Compound; Symmetry; Case; Theory; Remark; Result
orthorhombic Ti6W3Ni2Pd; Immm; -; HSEsol; -; computed band-gap energy 0.00 eV
tetragonal Sn3SiO8; P-4m2; at a pressure of 2.5 GPa; HSE06 hybrid DFT; without LO-TO splitting; highest optical phonon frequency at Γ 876 cm⁻¹